DFT results

LAK on r²SCAN geometries gives an O atom (bonded to 3 In at 2.03 to 2.17 Å) in a-In–Ga–Zn–O with cation ratio In:Ga:Zn = 5:1:3 (pristine, quenched model 4) (remark: such values missed their lab check; a learned potential made the glass) a ¹⁷O quadrupolar coupling constant C_Q of 4.17 MHz.
r²SCAN+rVV10 gives a free-standing (111) film of 10 cation layers cut from monoclinic (P21/c) ZrO2 (bare) (remark: not checked against measurements) an interlayer spacing between cation layers 1 and 2 (numbered from the surface, averaged over both faces) of 2.833 angstrom, an interlayer spacing between cation layers 2 and 3 (numbered from the surface, averaged over both faces) of 2.845 angstrom, an interlayer spacing between cation layers 3 and 4 (numbered from the surface, averaged over both faces) of 2.843 angstrom, an interlayer spacing between cation layers 4 and 5 (numbered from the surface, averaged over both faces) of 2.842 angstrom and an interlayer spacing between cation layers 5 and 6 (numbered from the surface, averaged over both faces) of 2.842 angstrom.
PBE0-D3(BJ)/SMD//B3LYP-D4 with no outer waters predicts that the reaction [Ti(OH)4(H2O)2] + C2H4O3 ⇌ [Ti(C2H3O3)(OH)3(H2O)] + 2 H2O in aqueous solution (ligand, in any protonation state: glycolate) (remark: not checked against measurements, and ωB97M-V/SMD's mean absolute error on binding constants is 8.1 log units) has a logarithmic equilibrium constant log K at 25 °C of 8.1.
ωB97X-D3(BJ) predicts that an intermediate of the gas-phase reaction CoCp(CO)2 + Si(CH3)(OSiH3)3 → Co(CH3)(CO)2 + Si(OSiH3)3(cyclo[CHCHCHCHCH]) (singlet, whose only reacting bonds are the old Co-C and the new Co-C; second reactant: a molecular model of a methyl; surface modeled: a low-k organosilicate) has a cobalt–carbon distance for the bond that the reaction cleaves of 2.05 angstrom, a cobalt-carbon bond order from Mayer analysis for the bond that the reaction breaks of 1.23, a silicon–carbon distance for the bond that the reaction cleaves of 2.66 angstrom, a silicon-carbon bond order from Mayer analysis for the bond that the reaction breaks of 0.13, a Co–C distance (bond formed in the reaction) of 2.00 angstrom and a MBO of the Co–C bond that forms in the reaction of 0.90.
r²SCAN+rVV10 gives a single Mo adatom on a 2-ML pseudomorphic Nb film on Mo(110) (remark: this method missed its lab check on metal adatoms; the added element's arrangement is assumed) an adatom binding energy relative to the free atom (negative = bound) of -3.805 eV.
HSE06 ΔSCF on r²SCAN+rVV10 geometries predicts that a surface Al atom (bonded to 3 O, and to C of the adsorbate; 0.2 Å above the adsorbate-free surface's top heavy atom) beside intact adsorbed GaEt3 on bare α-Al2O3(0001) (coverage 0.73 per nm²) (remark: its lab check passed, but had no case like this; its calibration, in a metal, may not carry over; at best metastable, as a reacted form is lower) has an Al 2p3/2 BE (vs. E_vac of the adsorbate-free surface, one-point calibration to experiment) of 78.97 eV.
ωB97X-D3(BJ) gives gaseous Ni(NMe2)2⁺ (doublet, cation of: bis(dimethylamido)nickel) (remark: a ground state's spin is unsure) a shortest center-to-ligand Ni-N distance of 1.807 angstrom, a longest centre–ligand distance r_max(Ni–N) of 1.865 angstrom and a N–Ni–N angle of 180 deg.
DFT-PBEsol predicts that TiO2 (rutile) ((111) film biaxially strained by -0.5%, C2/m structure, indexed on the parent rutile cell with a ≤ b, single domain, clamped at constant strain, 0 K) (remark: the same calculation in r2SCAN+rVV10 missed its lab check; its symmetry isn't settled; undoped rutile TiO2 comes out much too soft) has a relative permittivity normal to the film between −1 and +1 MV/cm of 324, an out-of-plane induced polarization at 1 MV/cm of 28.58 μC/cm² and an energy stored per unit volume at a through-thickness field of 1 MV/cm of 9.90 J/cm³.
scalar-relativistic CCSD(T) predicts that an isolated Sb⁰–Pb⁰ atom pair (head-on approach along the lowest potential curve found, at the stated c.m. energy) (remark: not checked against measurements) has a r_min at 300 eV of 1.046 angstrom.
ωB97M-V/SMD//B3LYP-D4 predicts that the rupture of the Si–N linkage of Si(NHSiH3)2(OH)-NHSiH3, a molecular model of silicon nitride, by HF together with H3PO4 in aqueous medium (associative alternative to the most favorable pathway found, 1 M etchant as a preformed complex, 3 added explicit waters) (remark: this method missed its lab check; ωB97M-V's Si-N barriers are far below those from measured etch rates) has an effective activation Gibbs energy at 25 °C (maximum rise above the lowest preceding minimum, reactants included) of 46.1 kJ mol⁻¹.
r²SCAN+rVV10 predicts that HF adsorbed on a free monolayer of MoS2 (coverage 0.72 per nm², intact) has an adsorbate charge state from Bader charge analysis (net charge, electron gain negative) of -0.03 e and a shift in the local vacuum level above the surface upon adsorption of 0.39 eV.
B2GP-PLYP-D3(BJ)//ωB97X-D3(BJ) predicts that gaseous Li(OH) (name: hydroxolithium) (remark: not checked against measurements) has a vertical ionization energy of 9.21 eV, an adiabatic ionization energy (AIE) of 8.77 eV and an electron affinity (vertical) of 0.17 eV.